Simulation summary

Cd2PtO4 in Cmmm
functional: MACE-MPA-0 (machine-learned potential)
Voigt–Reuss–Hill shear modulus: 37.93 GPa
Young's modulus (Voigt–Reuss–Hill average): 101.2 GPa
Poisson's ratio from the Hill-averaged bulk and shear moduli: 0.334
isotropic aggregate VP: 4.406 km/s
vt (polycrystal): 2.200 km/s
Debye temperature derived from elastic moduli: 300.3 K

FrKNaSb in P-3m1, #164
functional: r2SCAN
Voigt–Reuss–Hill shear modulus: 7.45 GPa
Young's modulus (Voigt–Reuss–Hill average): 18.27 GPa
C11: 27.74 GPa
C12: 8.26 GPa
C13: 7.24 GPa

ordered Hf0.5Ti0.5ZrPtSi3 in Cm, #8
functional: SevenNet-l3i5 (machine-learned potential)
Voigt–Reuss–Hill shear modulus: 44.59 GPa
Young's modulus (Voigt–Reuss–Hill average): 121.1 GPa
Poisson's ratio from the Hill-averaged bulk and shear moduli: 0.357
isotropic aggregate VP: 5.026 km/s
vt (polycrystal): 2.367 km/s
Debye temperature derived from elastic moduli: 309.5 K

Co7Cu in Imm2, #44
functional: MACE-MPA-0 (machine-learned potential)
Voigt–Reuss–Hill shear modulus: 83.68 GPa
Young's modulus (Voigt–Reuss–Hill average): 218.4 GPa
Poisson's ratio from the Hill-averaged bulk and shear moduli: 0.305
isotropic aggregate VP: 5.763 km/s
vt (polycrystal): 3.053 km/s
Debye temperature derived from elastic moduli: 456.7 K

Cs2SnF6 in Fm-3m, #225
functional: PET-MAD-S 1.6 (machine-learned potential)
Voigt–Reuss–Hill shear modulus: 18.53 GPa
Young's modulus (Voigt–Reuss–Hill average): 41.46 GPa
C11: 43.95 GPa
C12: 5.19 GPa
C44: 17.99 GPa
Poisson's ratio from the Hill-averaged bulk and shear moduli: 0.118

ordered Mg0.25Zn0.75Se in P-4m2, #115, lattice parameters set to CdZn3Se4 values
functional: PET-OMat-S (machine-learned potential)
Voigt–Reuss–Hill shear modulus: 23.96 GPa
Young's modulus (Voigt–Reuss–Hill average): 61.39 GPa
C11: 84.82 GPa
C12: 18.35 GPa
C13: 36.10 GPa
C33: 69.65 GPa

Au5ScS4 in P-1, #2
functional: PET-MAD-S 1.6 (machine-learned potential)
Voigt–Reuss–Hill shear modulus: 16.96 GPa
Young's modulus (Voigt–Reuss–Hill average): 46.61 GPa
Poisson's ratio from the Hill-averaged bulk and shear moduli: 0.374
isotropic aggregate VP: 3.045 km/s
vt (polycrystal): 1.365 km/s
Debye temperature derived from elastic moduli: 165.8 K

NbIrSi in Pnma
functional: PET-MAD-S 1.6 (machine-learned potential)
Voigt–Reuss–Hill shear modulus: 104.7 GPa
Young's modulus (Voigt–Reuss–Hill average): 272.6 GPa
Poisson's ratio from the Hill-averaged bulk and shear moduli: 0.302
isotropic aggregate VP: 5.600 km/s
vt (polycrystal): 2.983 km/s
Debye temperature derived from elastic moduli: 404.7 K

ScPtCuIn in F-43m, #216
functional: PET-OMat-S (machine-learned potential)
Voigt–Reuss–Hill shear modulus: 26.57 GPa
Young's modulus (Voigt–Reuss–Hill average): 74.16 GPa
C11: 127.6 GPa
C12: 114.0 GPa
C44: 59.87 GPa
Poisson's ratio from the Hill-averaged bulk and shear moduli: 0.396

Au2PdIn in I4/mmm, #139
functional: SevenNet-l3i5 (machine-learned potential)
Voigt–Reuss–Hill shear modulus: 14.59 GPa
Young's modulus (Voigt–Reuss–Hill average): 42.10 GPa
C11: 143.2 GPa
C12: 126.4 GPa
C13: 108.8 GPa
C33: 139.4 GPa

ordered MgSe0.125Te0.875 in Pmm2, #25
functional: MACE-MPA-0 (machine-learned potential)
Voigt–Reuss–Hill shear modulus: 12.58 GPa
Young's modulus (Voigt–Reuss–Hill average): 33.96 GPa
Poisson's ratio from the Hill-averaged bulk and shear moduli: 0.350
isotropic aggregate VP: 3.868 km/s
vt (polycrystal): 1.857 km/s
Debye temperature derived from elastic moduli: 193.4 K

BeZnSi2As4 in I-42m
functional: MACE-MPA-0 (machine-learned potential)
Voigt–Reuss–Hill shear modulus: 37.09 GPa
Young's modulus (Voigt–Reuss–Hill average): 95.75 GPa
C11: 108.5 GPa
C12: 58.85 GPa
C13: 60.06 GPa
C33: 111.0 GPa

Ti4MnPd3 in P4/mmm, #123
functional: PET-OMat-S (machine-learned potential)
Voigt–Reuss–Hill shear modulus: 44.02 GPa
Young's modulus (Voigt–Reuss–Hill average): 120.4 GPa
C11: 204.7 GPa
C12: 110.6 GPa
C13: 134.5 GPa
C33: 196.0 GPa

NaAgSe in Cmme, #67
functional: r2SCAN
remark: doubtful: it relaxed to a cell whose proportions differ from the given one's by over 8%
Voigt–Reuss–Hill shear modulus: 4.27 GPa
Young's modulus (Voigt–Reuss–Hill average): 12.14 GPa
Poisson's ratio from the Hill-averaged bulk and shear moduli: 0.423
isotropic aggregate VP: 2.731 km/s
vt (polycrystal): 1.000 km/s

GdZnSi in P-6m2, #187
functional: MACE-MPA-0 (machine-learned potential)
Voigt–Reuss–Hill shear modulus: 60.74 GPa
Young's modulus (Voigt–Reuss–Hill average): 147.9 GPa
C11: 195.2 GPa
C12: 53.96 GPa
C13: 48.46 GPa
C33: 116.5 GPa

Nb4Ni3Rh in Pmmm
functional: PET-OMat-S (machine-learned potential)
Voigt–Reuss–Hill shear modulus: 59.62 GPa
Young's modulus (Voigt–Reuss–Hill average): 161.7 GPa
Poisson's ratio from the Hill-averaged bulk and shear moduli: 0.356
isotropic aggregate VP: 5.407 km/s
vt (polycrystal): 2.557 km/s
Debye temperature derived from elastic moduli: 348.8 K

Y3Co7Ir2 in R-3m
functional: SevenNet-0 (machine-learned potential)
remark: doubtful: the cell is unstable against strain in DFT
Voigt–Reuss–Hill shear modulus: 29.61 GPa
Young's modulus (Voigt–Reuss–Hill average): 82.36 GPa
C11: 155.2 GPa
C12: 114.4 GPa
C13: 94.61 GPa
C33: 216.7 GPa

Sc2OsPd in P4/mmm
functional: PET-OMat-S (machine-learned potential)
Voigt–Reuss–Hill shear modulus: 57.87 GPa
Young's modulus (Voigt–Reuss–Hill average): 150.7 GPa
C11: 225.5 GPa
C12: 77.35 GPa
C13: 90.25 GPa
C33: 178.3 GPa

RbCuC2 in P4/mmm
functional: PET-MAD-S 1.6+D3(BJ) (machine-learned potential)
Voigt–Reuss–Hill shear modulus: 17.22 GPa
Young's modulus (Voigt–Reuss–Hill average): 44.19 GPa
C11: 31.46 GPa
C12: 20.10 GPa
C13: -9.06 GPa
C33: 340.2 GPa

Co3Ni3Ge2Si2 in Cm
functional: PET-OMat-S (machine-learned potential)
Voigt–Reuss–Hill shear modulus: 65.62 GPa
Young's modulus (Voigt–Reuss–Hill average): 175.8 GPa
Poisson's ratio from the Hill-averaged bulk and shear moduli: 0.339
isotropic aggregate VP: 6.043 km/s
vt (polycrystal): 2.983 km/s
Debye temperature derived from elastic moduli: 429.8 K

ordered HfNBr0.5I0.5 in Pmm2, #25
functional: PET-OMAD-S+D3(BJ) (machine-learned potential)
Voigt–Reuss–Hill shear modulus: 34.38 GPa
Young's modulus (Voigt–Reuss–Hill average): 84.26 GPa
Poisson's ratio from the Hill-averaged bulk and shear moduli: 0.226

SrLaFeSnO6 in Pc, #7
functional: PET-OMat-S (machine-learned potential)
remark: not the ground state
Voigt–Reuss–Hill shear modulus: 70.82 GPa
Young's modulus (Voigt–Reuss–Hill average): 183.4 GPa
Poisson's ratio from the Hill-averaged bulk and shear moduli: 0.295
isotropic aggregate VP: 6.234 km/s
vt (polycrystal): 3.363 km/s
Debye temperature derived from elastic moduli: 473.1 K

ordered CuSnP1.5Sb0.5 in C2, #5
functional: MACE-MPA-0 (machine-learned potential)
Voigt–Reuss–Hill shear modulus: 18.79 GPa
Young's modulus (Voigt–Reuss–Hill average): 50.55 GPa
Poisson's ratio from the Hill-averaged bulk and shear moduli: 0.346
isotropic aggregate VP: 3.956 km/s
vt (polycrystal): 1.922 km/s
Debye temperature derived from elastic moduli: 224.0 K

SrLi2Cu in Cmcm, #63
functional: PET-OMat-S (machine-learned potential)
Voigt–Reuss–Hill shear modulus: 13.03 GPa
Young's modulus (Voigt–Reuss–Hill average): 32.73 GPa
Poisson's ratio from the Hill-averaged bulk and shear moduli: 0.256
isotropic aggregate VP: 3.727 km/s
vt (polycrystal): 2.134 km/s
Debye temperature derived from elastic moduli: 244.9 K